DFT results

Within DFT-HSE06, a regular Si-Si bond with added H and F near the interface of Si4O5N2 on Si(001) (1.0 Å on the silicon side of interface no. 1) (remark: one site in one model; this method missed its lab check) is found to have a defect level (+2/0) above EV of silicon of 0.05 eV.
Pt on Si's site near the interface of SiO2 on Si(001) (model 3) (3.4 Å on the silicon side of interface no. 1) was studied in DFT-HSE06 (remark: one site in one model; one charge is only metastable), where its defect level (+1/0) above EV of silicon equals -0.20 eV and its defect level (-1/-2) above EV of silicon equals 1.34 eV.
a Si vacancy near the interface of a HfO2/SiO2 stack on Si(110) (6.5 Å into the Si from interface 4, the lower (110) face of Si against SiO2, at a site bonded to 4 Si) was studied in DFT-r2SCAN (remark: one site in one model; a nearby site is lower; a lower state of another sort isn't counted; the same calculation in HSE06 missed its lab check), where its defect level (0/-1) above EV of silicon equals 0.45 eV and its defect level (-1/-2) above EV of silicon equals 0.69 eV.
Within TASK, a Si vacancy near the interface of a Hf0.5Zr0.5O2/SiO2 stack on Si(001) (Si region, 1.7 Å from its upper (001) boundary with SiO2 (interface no. 1), 4 Si in the site's first coordination shell) (remark: one site in one model; one charge is only metastable; a nearby site is lower; a lower state of another sort isn't counted; includes a wider rearrangement of the stack; not converged with the cell's size; the same calculation in HSE06 missed its lab check) is found to have a defect level (0/-2) above EV of silicon of 1.33 eV.
near-interface V_O in a ZrO2/SiO2/Si(001) heterostructure (d = 1.8 Å on the amorphous ZrO2 side of interface 3 (second SiO2/ZrO2 interface), coordinated by 3 Zr) was studied in DFT-HSE06 (remark: one site in one model; the glass itself may hold the carrier; a lower structure may be missing; this method missed its lab check), where its defect level (+2/+1) above EV of silicon equals 1.05 eV, its depth of the (+2/+1) transition level below the Si conduction band edge equals 0.08 eV, its thermodynamic charge-state transition energy (+2/+1) measured from the valence band top of amorphous ZrO2 equals 4.31 eV, its (+2/+1) charge transition level below the CBM of amorphous ZrO2 equals 0.75 eV, its thermodynamic charge-state transition energy (+2/+1) measured from the valence band top of amorphous SiO2 equals 4.89 eV and its (+2/+1) charge transition level below the CBM of amorphous SiO2 equals 2.58 eV.
Hf replacing Si near the interface of HfO2 on Si(001) (1.3 Å into the Si from interface 2, the lower (001) face of Si against HfO2, at a site bonded to 4 Si) was studied in TASK (remark: one site in one model; one charge is only metastable; includes a wider rearrangement of the stack; its depth differs with its charge), where its defect level (+1/0) above EV of silicon equals -0.25 eV.
Within HISS, V_O + Cl near the Al2O3/Si(001) interface (0.2 Å into the amorphous Al2O3 from interface 1, the upper (001) face of silicon against Al2O3) (remark: one site in one model; one charge is only metastable; the same calculation in HSE06 missed its lab check) is found to have a defect level (+1/0) above EV of silicon of 1.66 eV.
interstitial hydrogen near the interface between Si2N2O and Si(001) (8.4 Å into Si from interface 1, 2 Si bonds at q = +1, 1 Si bonds at q = -1) was studied in TASK (remark: one site in one model; a metastable level in HSE06; the same calculation in HSE06 missed its lab check), where its defect level (+1/0) above EV of silicon equals 0.76 eV and its defect level (0/-1) above EV of silicon equals 0.57 eV.
Within DFT-HSE06, interstitial H near the interface of pseudomorphic Si on Si0.75Ge0.25(001) (depth 2.7 Å in Si0.75Ge0.25 (interface 1), 2-fold Si coordination for q = +1, 1-fold for q = -1) (remark: one site in one model; a metastable level; this method missed its lab check) is found to have a defect level (0/-1) above EV of silicon of 0.59 eV and a depth of the (0/-1) transition level below the Si conduction band edge of 0.39 eV.
Within TASK, N on Si's site with added H near the interface of Si3N4 on Si(001) (4.3 Å into the Si from interface 1) (remark: one site in one model; a metastable level in HSE06; the same calculation in HSE06 missed its lab check) is found to have a defect level (+2/+1) above EV of silicon of 0.19 eV.